* interstitial O in non-crystalline Ga₂O₃, charge -2, as an oxide ion, with O bonded to Ga at 1.88 Å, Ga at 1.89 Å, Ga at 2.01 Å: r²SCAN (remark: a learned potential made the glass) highest harmonic wavenumber of the defect with the host atoms frozen 593 cm⁻¹, Bader partial charge on that oxygen -1.34 e
* diamond (carbon), Na_C, charge -1, spin 1, about C2v symmetry, nucleus: C with 4 C at 1.52 to 1.55 Å, 2.24 Å from the atom with the most spin, mean of 2 alike: DD-PBE0 on HSE06 geometries isotropic HFCC for ¹³C 21.2 MHz, dipolar part of the ¹³C hyperfine interaction, (A∥ − A_iso)/2 2.39 MHz, Voronoi spin population of the atom 0.039 electrons
* silicon carbide (P6₃mc), Al substituting for Si at the C-core vacancy-type Frank partial dislocation, 4H polytype, b = 1/4[0001], line direction ⟨11-20⟩, fault plane (0001), lowest-energy core found, one defect every 12.3 Å along the line: HSE06 on r²SCAN geometries (remark: not checked against measurements) thermodynamically stable defect charge state at the core, midgap Fermi level -1 e, lowest-formation-energy charge state in the bulk crystal, EF at midgap -1 e, (+1/0) transition level above the bulk valence band maximum for the defect at the dislocation core 0.98 eV, (0/-1) transition level above the bulk valence band maximum for the defect at the dislocation core 1.25 eV
* the reaction Cu(acac)2* → Cu(CH3C(O)CHC(CH2)O)(acac)* + H* on Al-terminated θ-CuAl2(001), acac: acetylacetonate: harmonic transition-state theory on optB88-vdW//rev-vdW-DF2 (remark: the same calculation in rev-vdW-DF2 missed its lab check on barriers; the surface itself rearranges; it probably has a faster way to split) lg(k_fwd/s⁻¹) at 200 °C 2.5, lg(k_fwd/s⁻¹) at 300 °C 4.5, lg(k_fwd/s⁻¹) at 400 °C 5.8
* amorphous In-Ga-Zn-O (In:Ga:Zn = 2:1:2), Zn atom (bonded to 4 O; 3.93 Å from the defect) at an O vacancy holding one H (charge -1; as H on metal; the missing O was bonded to 2 In and 2 Zn; nearest metals In at 2.0 Å, Zn at 2.0 Å, In at 2.1 Å, Zn at 2.3 Å and Ga at 3.4 Å): HSE06 on r²SCAN geometries (remark: such values missed their lab check; a learned potential made the glass; it may ionize in a larger cell; metals trap two of the electrons, and in HSE06 such forms are almost never as stable as charge +1) ⁶⁷Zn quadrupolar coupling constant C_Q -16.9 MHz
* gas-phase dissociation La(NEtMe)2(OH) → La(NEtMe)2 + OH: ωB97M-V//ωB97X-D3(BJ) (remark: not checked against measurements) BDE at 0 K 5.34 eV
* polar orthorhombic ZrO₂ with Ce substituting for 12.5% of the cations, (111) film, εxx = εyy = -2%, single SQS cell (Zr₂₈Ce₄O₆₄), lowest unconstrained switching pathway found, 32 f.u. switched: r²SCAN (remark: not checked against measurements) polarisation switching barrier 8.8 meV per formula unit
* purple plague (Fm3̄m), vacancy-assisted Cu migration, Al-site species + V_Al pair, chemical-potential range cut off by elemental precipitation or spontaneous vacancies, stability against other compounds not imposed: optB86b-vdW on r²SCAN geometries (remark: the same calculation in r2SCAN missed its lab check; an upper bound; diffusion in real samples may be far faster) activation energy of diffusion with equilibrium vacancies, Au-rich 1.96 eV, activation energy of diffusion with equilibrium vacancies, Al-rich 2.62 eV
* gas-phase reaction Ru(C2H5)Cp(CO)2 + SiH(OSiH3)3 → RuH(C2H5)(CO)2 + Si(OSiH3)3(cyclo[CHCHCHCHCH]), second reactant: a molecular model of a hydride; surface modeled: silica: ωB97M-V//ωB97X-D3(BJ) (ωB97X-V for some structures) (remark: not checked against measurements) ΔH_rxn at 298 K 153.4 kJ mol⁻¹, ΔG_rxn (100 °C, 1 bar) 147.9 kJ mol⁻¹, ΔG_rxn (200 °C, 1 bar) 146.0 kJ mol⁻¹, ΔG_rxn (300 °C, 1 bar) 144.0 kJ mol⁻¹, ΔG_rxn (400 °C, 1 bar) 141.9 kJ mol⁻¹
* bare Cu(111), one impact of a neutral 50 eV Ar atom, incident along the normal, on a line that passes 1.39 Å from Cu at the top and 1.43 Å from Cu at the top, slab at 0 K, at the moment of the greatest force on the projectile: PBEsol on r²SCAN geometries (remark: not checked against measurements; one trajectory, not a mean) relative potential energy (reference: substrate at rest, projectile far from the surface) 20.81 eV
* unmodified nickel (111), ordered monolayer of the carboxylic acid C7HF5O2 (R-COOH → RCOO* + ½ H2, R = pentafluorophenyl), 3.85 molecules/nm², 2 per cell: r²SCAN+rVV10 on rev-vdW-DF2 geometries (remark: this kind of calculation missed its lab check; such changes were mostly too negative) Φ_coated − Φ_uncoated 0.14 eV
* formation of Co(CH₃C(O)CHC(CH₂)O)(acac)2* + H* from Co(acac)3* on Co(0001), acac: acetylacetonate: optB88-vdW//rev-vdW-DF2 (remark: this method puts whole depositions too far uphill) energy of reaction with all species adsorbed separately -0.18 eV
* an O vacancy in amorphous In-Sc oxide (In:Sc = 5:1), mean over 4 sites with 3 In + 1 Sc around the O site: HSE (remark: a learned potential made the glass; not checked against measurements; the RPA puts such levels lower in energy; leaves out sites that trap nothing; at some sites another trap is over 1 eV lower) charge-state transition level (2+/0) under the CBM -0.52 eV
* a-Ga-Zn-O (cation ratio Ga:Zn = 1:1), O atom (bonded to 2 Ga and 1 Zn; 3.84 Å from the defect) at interstitial H (charge -1; as H on metal; nearest metals Zn at 1.7 Å, Zn at 1.8 Å, Ga at 3.0 Å, Ga at 3.1 Å and Ga at 3.1 Å): HSE06 on r²SCAN geometries (remark: such values missed their lab check; a learned potential made the glass; usually not the lowest form at this charge) ¹⁷O quadrupolar coupling constant C_Q 4.94 MHz
* fluorinated anatase TiO2(101), with 10.3 F per nm², reaction Ti(HCOO)2* + F* + HCOOH(g) → Ti(HCOO)3* + HF(g) at a top Ti atom (originally bonded to 4 O and 2 F), 1.16 nm² cell: rev-vdW-DF2//r²SCAN+rVV10 (remark: not checked against measurements) ΔE of ligand uptake 0.43 eV
* amorphous Ta₂O₅ surface at a coverage of 4.7 OH per nm², surface O atom (bonded to H and Ta, and to Hf of the adsorbate; 1.9 Å below the adsorbate-free surface's top heavy atom) beside intact adsorbed HfCl4, areal coverage of 0.79 per square nanometer: HSE06 ΔSCF on r²SCAN+rVV10 geometries (remark: its lab check passed, but had no case like this; one small patch, and a learned potential made the glass; the surface is metastable, as it has a lower form) O 1s BE (vs. E_vac of the adsorbate-free surface, one-point calibration to experiment) 536.66 eV, ΔBE(O 1s) vs. the substrate peak 1.35 eV
* a single Al adatom on monolayer MoTe2: r²SCAN+rVV10 closest Te separation at the diffusion saddle point (lowest-barrier hop) 2.89 angstrom, zTS − z_top(clean) for the lowest-barrier hop 2.17 angstrom, Bader charge at the saddle point for the most favorable hop 0.67 e, magnitude of the Hirshfeld atomic spin population N↑ − N↓ of the adatom at the easiest hop's saddle point 0.06 μ_B
* W(110) (clean surface), N atom (in C2H5N; bonded to 2 C, and to 2 W of the surface) of the adsorbed product of the step NMe2* → MeN=CH2* + H* (earlier: NMe2 is adsorbed alone), areal coverage of 0.88 per square nanometer: r²SCAN ΔSCF on r²SCAN+rVV10 geometries (remark: not checked against measurements; the product may have lower forms) core-level N 1s binding-energy shift (relative to N bonded to H and 2 C in gaseous HNMe2, after adding the adsorbate-free surface's work function) -1.37 eV, initial-state part of the N 1s shift (relative to N bonded to H and 2 C in gaseous HNMe2, after adding the adsorbate-free surface's work function) 2.50 eV, final-state (screening) part of the N 1s shift (relative to N bonded to H and 2 C in gaseous HNMe2, after adding the adsorbate-free surface's work function) -3.87 eV
* monoclinic hafnia (P2₁/c), F_O–Mg_Hf pair, charge 0, spin 1/2, on the O site with 3 Hf at a mean 2.08 Å, about C1 symmetry, nucleus: O with 3 Hf at 2.03 to 2.16 Å, 2.88 Å from the atom with the most spin: r²SCAN on HSE06 geometries (remark: this charge is never the stable one; in a test radical the isotropic part was over 25% off the all-electron value) isotropic ¹⁷O HFCC -6.70 MHz, anisotropic part b of the ¹⁷O hyperfine interaction (A∥ = a_iso + 2b) -6.90 MHz
* post-abstraction complex for CrO₂Cl₂ + SiH₃ → CrO₂Cl + SiH₃Cl (gas phase), spin multiplicity 2: ωB97M-V//ωB97X-D3(BJ) (remark: not checked against measurements) ΔH_298 with respect to the isolated reactants -275.6 kJ mol⁻¹
* α-cristobalite SiO2(101) with 4.9 single silanols per nm², gain peak (mostly the antisymmetric C-H stretch of CH3 bonded to N; the lower in wavenumber of 2 such) in the infrared difference spectrum (after less before, reacting groups only, field normal to the surface, 20 cm-1 line width) of the step B-O-H* + Hf(NMe2)4 → B-O-Hf(NMe2)3* + HNMe2 (earlier: BCl3 binds at O-H and loses Cl as HCl, then H2O replaces the grafted group's Cl with OH, releasing HCl (twice)), 1.6 nm² cell: r²SCAN+rVV10 (remark: not checked against measurements; the product may have lower forms) IR intensity gain per cell, expressed as a single line of equal peak height 51 km/mol
* monoclinic zirconium dioxide, Nᵢ, total magnetic moment 0 μB for q = +3 and 1 μB for q = +2: r²SCAN (remark: such barriers missed their lab check, and real ones can be far lower) Marcus barrier for conduction-band electron capture by the +3 charge state 1.55 eV
* wurtzite aluminum nitride, Ga_Al–Mg_Al pair, charge 0, spin 1/2, about Cs symmetry, nucleus: Al with 4 N at 1.87 to 1.90 Å, 1.9 Å from the atom with the most spin, mean of 2 alike: HSE quadrupole coupling constant CQ(²⁷Al) 5.43 MHz, asymmetry parameter η 0.51, Voronoi spin population of the atom -0.004 electrons, s-orbital spin population in the atom's PAW sphere -0.003 electrons, PAW-sphere p spin population of the atom -0.005 electrons, Nd↑ − Nd↓ in the atom's PAW sphere 0.004 electrons
* bilayer of BiTeCl (Cl-Bi-Te from the bottom) on BiTeCl (Te-Bi-Cl from the bottom) sliding from AbC AcB to AbC BaC stacking, stacking order: bottom → top, anions: uppercase: rev-vdW-DF2 (remark: the same calculation in r2SCAN+rVV10 missed its lab check; sensitive to the choice of valence shells) domain wall width w_shear (FK model) 2.63 nm
* magnesium oxide (Fm3̄m), Mg primary knock-on atom (PKA), primary knock-on atom with 6 bonds to O, initial kinetic energy 74 eV, directed along [-1 -0.88 -0.23], 42° from head-on with a bonded neighbor, aimed 0.6 Å wide of the Mg atom 2.9 Å ahead, one 184-atom simulation at 0 K: r²SCAN molecular dynamics potential energy increase ΔU with respect to the ideal lattice after 33.76 fs 35.59 eV, potential energy increase ΔU with respect to the ideal lattice after 52.21 fs 43.99 eV, potential energy increase ΔU with respect to the ideal lattice after 76.34 fs 43.30 eV, potential energy increase ΔU with respect to the ideal lattice after 114.14 fs 34.14 eV, potential energy increase ΔU with respect to the ideal lattice after 173.23 fs 32.02 eV, potential energy increase ΔU with respect to the ideal lattice after 258.32 fs 25.73 eV
* β-silicon nitride, O_N, site: N, Wyckoff 2c (3-fold axis), charge state: -1: r²SCAN + T-matrix (remark: not checked against measurements; the defect's scattering is probably a little low; a charged defect's resonance can depend on the cell's size; this method makes the pure crystal's conductivity far too high) lowest resonant phonon-scattering frequency, sharp or broad, from the scattering phase shifts 5.4 THz
* TiO₂:Sc,Mo (α-PbO₂ type, 2 Sc_Ti + 1 Mo_Ti per 16 f.u.), most stable of the configurations tested, unstressed, P1 space group: r²SCAN+rVV10 (remark: not checked against measurements; the α-PbO2-type cell's phonons weren't tested) length of the shortest cell axis 4.575 angstrom, median of the lattice constants a, b and c 4.935 angstrom, largest of the lattice constants a, b and c 5.536 angstrom, V/Z 31.25 Å3, maximum displacement from an ideal lattice site 0.22 angstrom
* Ho-doped m-Hf₀.₅Zr₀.₅O₂ (P21/c), 12.5 cat% Ho, with 3.12% compensating O vacancies, fully relaxed, single Hf₁₄Zr₁₄Ho₄O₆₂ SQS: r²SCAN+rVV10 average Born effective charge of Ho 3.92 e, average Born effective charge of Hf 5.12 e, average Born effective charge of Zr 5.18 e, average Born effective charge of O -2.58 e
* gaseous GeF(dmamp), name: (1-dimethylamino-2-methyl-2-propoxo)fluorogermanium: binary-encounter-Bethe (BEB) theory on G0W0 levels//ωB97X-D3(BJ) (remark: not checked against measurements) total electron ionization cross section at 10 eV 0.200 Å², total electron ionization cross section at 12 eV 0.903 Å², total electron ionization cross section at 15 eV 2.95 Å², total electron ionization cross section at 20 eV 8.25 Å², total electron ionization cross section at 30 eV 16.4 Å², total electron ionization cross section at 50 eV 23.4 Å²
* gaseous TiCpMe, name: (cyclopentadienyl)(methyl)titanium: binary-encounter-Bethe (BEB) theory on G0W0 levels//ωB97X-D3(BJ) (remark: not checked against measurements) total electron ionization cross section at 50 eV 19.4 Å², total electron ionization cross section at 70 eV 20.2 Å², total electron ionization cross section at 100 eV 19.5 Å², total electron ionization cross section at 200 eV 15.3 Å², total electron ionization cross section at 500 eV 8.96 Å², total electron ionization cross section at 1000 eV 5.43 Å²
* bixbyite scandia, F_O–Vac_Sc pair, most stable geometry for each charge state: r²SCAN (remark: not checked against measurements) defect relaxation volume in charge state -2 at EF = E_VBM 7.1 Å3, defect relaxation volume in charge state -2 at EF = E_CBM 4.5 Å3, minimum dE_f/dε over defect orientations for biaxial tensile strain in the (001) plane, q = -2, EF at the VBM -104 meV/%, upper bound over defect orientations of the formation energy change per unit tensile biaxial strain in the (001) plane, charge -2, Fermi level at VBM -73 meV/%, strain sensitivity of the defect formation energy under [110] uniaxial tensile stress, signed minimum over orientations (q = -2, Fermi level at VBM) -64 meV/%, maximum strain derivative of the defect formation energy over orientations, uniaxial tension along [110], charge state -2, Fermi level at the VBM 7 meV/%
* α-Al2O3 (R-3c), La on Al's site next to Zr on Al's site, charge +2, spin 1/2, about C1 symmetry, nucleus: Al with 6 O at 1.77 to 2.24 Å, 2.24 Å from the atom with the most spin: r²SCAN on HSE06 geometries quadrupole coupling constant CQ(²⁷Al) -8.02 MHz, Voronoi spin population of the atom -0.005 electrons